According to GGA-PBEsol, CdSe (R3m) (-3% uniaxial strain along [1-100]) has an E_strain of 3.319 meV atom⁻¹ and a σ (uniaxial, tension positive) of -1.213 GPa.
According to MACE-MPA-0 (machine-learned potential), monoclinic bismuth niobate (C2/c) (biaxially strained by +1% in the (001) plane) has an E_strain of 1.105 meV atom⁻¹ and an average in-plane stress (tensile positive) of 1.236 GPa.
At the PET-MAD-S 1.6+D3(BJ) (machine-learned potential) level, sphalerite-type cadmium telluride (shear strain of +1.12% between the [001] and [110] directions) shows an E_strain of 0.140 meV atom⁻¹ and a shear stress component of 0.148 GPa.
According to MACE-MPA-0 (machine-learned potential), K2AgIrCl6 (P-3m1) (-0.5% uniaxial strain along [1-100]) has an E_strain of 0.041 meV atom⁻¹ and a σ (uniaxial, tension positive) of -0.093 GPa.
According to r²SCAN, Ag2HgCl2Br2 (C2) (+2.25% shear strain between [001] and [010]) has an E_strain of 0.194 meV atom⁻¹ and a shear stress component of 0.091 GPa.
According to r²SCAN, trigonal GaAlNP (P3m1) (+3% [0001] uniaxial strain) has an E_strain of 10.20 meV atom⁻¹ and a σ (uniaxial, tension positive) of 7.219 GPa.
At the PET-OMAD-S (machine-learned potential) level, orthorhombic NbPt2 (Immm) (shear strain of +4.5% between the [100] and [001] directions) shows an E_strain of 7.319 meV atom⁻¹ and a shear stress component of 3.316 GPa.
At the PET-MAD-S 1.6 (machine-learned potential) level, orthorhombic Sr2CdSb2 (Cmc2_1) (-1% [001] uniaxial strain) shows an E_strain of 0.271 meV atom⁻¹ and a σ (uniaxial, tension positive) of -0.254 GPa.